Calculated properties

the reaction of NH₂O⁻(aq) with the low-k SiOCH model cluster Si(OH)₂F-CH₃ that cleaves the Si–C bond (extra explicit waters: 3, etchant: 1 M, mechanism: associative) was studied in ωB97M-V/SMD//B3LYP-D4 (remark: this method missed its lab check), where its electronic complexation energy (reactant complex minus separated reactants) equals -92.9 kJ/mol, its electronic energy of the first saddle point (Si–O bond formation) measured from the separated reactants equals -45.4 kJ/mol, its electronic energy of the first intermediate (adduct) relative to the separated reactants equals -87.6 kJ/mol, its second-TS electronic energy referenced to the separated reactants, Si-O forms and H transfer equals 3.8 kJ/mol, its ΔE_elec of INT2 (adduct) vs. separated reactants equals -23.8 kJ/mol and its electronic energy of the third transition state (Si–C bond breaking with hydrogen transfer) with respect to the isolated reactants equals 54.4 kJ/mol.